Computed values

4H-SiC in P6<sub>3</sub>mc, no. 186, Ge substitutional on C, 4H polytype, hexagonal (h) C site, charge +1, 1 unpaired electron by r2SCAN + T-matrix (remark: not checked against measurements; the defect's scattering is probably a little low; a weak resonance can come from the cell's size; leaves out scattering by the defect's spin or reorientation; rough, as its electronic state depends on the k-points) → resonant phonon-scattering frequency 4.9 THz
diamond (C), Ni on a lattice site, charge -1, 3 unpaired electrons by HSE06 (partly with r2SCAN force constants) + T-matrix (remark: not checked against measurements; leaves out scattering by the defect's spin or reorientation; from a small supercell, whose images affect the defect strongly) → resonant phonon-scattering frequency 8.1 THz
BN in F-43m, Zr on B's site, charge +1 by PBEsol (partly with r2SCAN force constants) + T-matrix (remark: not checked against measurements; the defect's scattering is probably a little low; a weak resonance can come from the cell's size; from a small supercell, whose images affect the defect strongly) → resonant phonon-scattering frequency 4.4 THz
alpha-Al<sub>2</sub>O<sub>3</sub> in R-3c, no. 167, Sr substitutional on Al, charge -1, Sr relaxed off the site by HSE06 (partly with r2SCAN force constants) + T-matrix (remark: not checked against measurements; the defect's scattering is probably a little low; a weak resonance can come from the cell's size) → resonant phonon-scattering frequency 3.6 THz
zinc-blende GaAs in F-43m, interstitial F, charge -1 by PBEsol (partly with r2SCAN force constants) + T-matrix (remark: not checked against measurements; the defect's scattering is probably a little low; a weak resonance can come from the cell's size) → resonant phonon-scattering frequency 1.2 THz
diamond cubic Si in Fd-3m, N on Si's site, charge -1, N relaxed off the site by HSE06 (partly with r2SCAN force constants) + T-matrix (remark: not checked against measurements; from a small supercell, whose images affect the defect strongly) → resonant phonon-scattering frequency 2.8 THz
alpha-Ga2O3 in R-3c, Ge on Ga's site, charge +1 by r2SCAN + T-matrix (remark: not checked against measurements; the defect's scattering is probably a little low; a weak resonance can come from the cell's size) → resonant phonon-scattering frequency 3.6 THz
AlN, Ce substitutional on Al, charge +1 by HSE06 (partly with r2SCAN force constants) + T-matrix (remark: not checked against measurements; the defect's scattering is probably a little low; a weak resonance can come from the cell's size) → resonant phonon-scattering frequency 2.8 THz